Calculated properties

- elemental gallium-I: SevenNet-0 (machine-learned potential) (remark: doubtful: it relaxed to a cell whose proportions differ from the given one's by over 8%) softest optical mode frequency at q = 0 (negative if unstable) 56.06 1/cm
- rhombohedral elemental antimony (R-3m, #166), -2.25% strain along [1-100], no Poisson relaxation: SevenNet-l3i5 (machine-learned potential) softest optical mode frequency at q = 0 (negative if unstable) 96.23 1/cm
- orthorhombic CoNiSn2 (Pnnm, #58): MACE-MPA-0 (machine-learned potential) softest optical mode frequency at q = 0 (negative if unstable) 58.46 1/cm
- trigonal InAlN2 (P3m1, #156): r²SCAN+D3(BJ) softest optical mode frequency at q = 0 (negative if unstable) 150.3 1/cm, orientationally averaged electronic relative permittivity εr,∞ 5.573, static refractive index n(0) averaged over directions 2.361